1. hydroxylated (-111) surface of monoclinic ZrO2 with 4.5 bridging OH groups per nm², surface Zr atom (bonded to 6 O, and to Cl of the adsorbate; 1.5 Å below the adsorbate-free surface's top heavy atom) beside reacted SiMe3Cl (split into C3H9Si (on O) and Cl (on Zr)), coverage = 0.75/nm2: r²SCAN ΔSCF on r²SCAN+rVV10 geometries (remark: its lab check passed, but had no case like this; other products may be lower; less sure for a transition metal in a compound) Zr 3d5/2 core-level shift with respect to the substrate line -0.27 eV, initial-state component of the Zr 3d5/2 binding energy shift with respect to the substrate line -0.34 eV, final-state component of the Zr 3d5/2 CLS (referenced to the substrate line) 0.07 eV